Calculated properties

Compound & Symmetry & Functional & First-step mass loss due to S release [%] \\
\hline
NaTlGa2S4 & P4/mcc & r2SCAN+rVV10 & 3.2 \\